First-principles data

At the r2SCAN+rVV10 level, Ge_{Ti} in CdI2-type TiTe2 (x_Ge = 11.1%) shows a density of states within about 0.4 eV of the Fermi level of 0.414 states/eV per atom. In experiments on undoped MgTe (zincblende, F-43m), the band gap is 3.4 eV (direct, low temperature). At the LDA level, Bi_{Mg} in MgTe (F-43m) (1/16 substitution) (remark: doubtful: the moment doesn't fit the electron count, so bands are partly filled on this k-mesh) shows a computed widest gap near the Fermi level of 1.835 eV and a computed gap between filled and empty levels of 0.000 eV. At the r²SCAN level, a (010)-oriented TiAl2 surface (Pmmn) (9.4 Å thick film) shows a computed band gap of 0.00 eV. According to LDA, v_{Be}^{0} (12-fold site) in Be17Hf2 (R-3m) (simulation box of 38 atoms) has a density of states within about 0.4 eV of the Fermi level of 0.182 states/eV per atom. According to HSE, a (101)-oriented MgIn2Se4 surface (I-42m) (10.3 Å thick film) has a computed smallest direct gap of 2.069 eV. According to GGA-PBEsol, a (001)-oriented Au3Ga2Al surface (Pmmn) (5.2 Å thick film) has a density of states within about 0.2 eV of the Fermi level of 0.351 states/eV per atom. According to r²SCAN, v_{Pb}^{0} in a sheet of In2PbF4 (simulation box of 28 atoms) (remark: doubtful) has an electron affinity of 5.13 eV. According to r2SCAN+D3(BJ)-ATM, Zr2Zn3 (P4/mbm) has a density of states within about 0.2 eV of the Fermi level of 0.320 states/eV per atom. According to GGA-PBEsol, Co_{Ir}^{0} (next to 2 Co and 10 Ir) in Ir8Co (I4/mmm) (simulation box of 27 atoms) (remark: doubtful) has a net spin moment of the cell of 2.85 μB. At the HSE level, SnSi6CGe6 (P1) shows a density of states within about 0.4 eV of the Fermi level of 0.052 states/eV per atom. According to r²SCAN, a (110)-oriented Rh4NiIn5 surface (P4/mmm) (8.8 Å thick film) has a mean distance to the nearest neighbour of 2.699 Å, a distance between the film's outermost nuclei of 7.033 Å and a shortest distance between two atoms of 2.584 Å. According to r²SCAN, Ir_{Pt} (site 1 of 5) in WPt14Pd (P4/mmm) (1/28 substitution) has a density of states within about 0.4 eV of the Fermi level of 1.131 states/eV per atom.